DFT results

When one He atom in WO₃ glass is calculated with PBE0-D3(BJ) on r2SCAN+rVV10 geometries (remark: not checked against measurements; a learned potential made the glass; its cells are open ones, with large voids; in some cells the top is approximate, as no saddle converged, or the barrier is only a lower bound for its path, or a lower path may be missing), the barrier to permeation (highest point of the easiest path through the glass, relative to the free gas, median over 3 cells) is -0.02 eV. When one Kr atom in LaAlO₃ glass (at the bottleneck in one periodic cell, closest contact 2.56 Å between Kr of the gas and O of the glass, opening centred 1.81 Å from the nearest atom of the undisturbed structure) is calculated with r2SCAN+rVV10 (remark: not checked against measurements; a learned potential made the glass; bonds of the glass change; what the saddle joins is unconfirmed; the barrier is only a lower bound for its path; a lower path may be missing), the barrier to permeation (highest point of the easiest path through the glass, relative to the free gas) is 3.30 eV, the barrier to diffusion (highest point of the easiest path through the glass, relative to the lowest site) is 2.27 eV and the zero-point correction to the barrier to permeation is 0.02 eV. We ran r2SCAN on r2SCAN+rVV10 geometries on one Kr atom in amorphous GeSe2 (at one cell's bottleneck, centred 2.55 Å from the nearest atom of the undisturbed glass, closest contact Kr to Se 3.06 Å) (remark: not checked against measurements; a learned potential made the glass) and found that its barrier to permeation (highest point of the easiest path through the glass, relative to the free gas) is 1.22 eV and its barrier to diffusion (highest point of the easiest path through the glass, relative to the lowest site) is 1.23 eV. We ran r2SCAN on r2SCAN+rVV10 geometries on one HF molecule in As₂Se₃ glass (at the bottleneck in one periodic cell, closest contact 2.03 Å between H of the gas and Se of the glass, opening centred 2.06 Å from the nearest atom of the undisturbed structure) (remark: not checked against measurements; a learned potential made the glass; a lower path may be missing) and found that its barrier to permeation (highest point of the easiest path through the glass, relative to the free gas) is 0.45 eV and its barrier to diffusion (highest point of the easiest path through the glass, relative to the lowest site) is 0.82 eV.